According to PET-OMat-S (machine-learned potential), AlGa5Ti9 [Cm] has a formation energy of -0.35 eV/atom. According to vdW-DF3-opt2, Ba3Cu4P4 [P-3m1] has a density of states within about 0.4 eV of the Fermi level of 0.442 states/eV per atom.